Computed values

Task: estimate the PBEsol on HSE06 geometries result for an Al-site vacancy next to Ge at the Al position in AlN (charge +1, spin 3/2, about Cs symmetry, nucleus: Ge with 4 N at 1.81 to 1.89 Å, part of the defect, 3.75 Å from the atom with the most spin) (remark: the isotropic part lacks core polarization).
Answer: isotropic ⁷³Ge hyperfine constant 1.99 MHz and anisotropic ⁷³Ge hyperfine coupling constant b (A∥ = a + 2b) -0.08 MHz

Q: What does HSE06 give for Au at the Si position in zinc-blende Si₀.₅Ge₀.₅ (space group F4̄3m) (an ordered alloy, charge +1, spin 1, about C1 symmetry, nucleus: Ge with 3 Si at 2.39 to 2.40 Å and 1 Au at 2.50 Å, 2.5 Å from the atom with the most spin) (remark: the ground state is unsure; the isotropic part lacks core polarization)?
A: The isotropic ⁷³Ge hyperfine constant is -19.7 MHz and the anisotropic ⁷³Ge hyperfine coupling constant b (A∥ = a + 2b) is -7.06 MHz.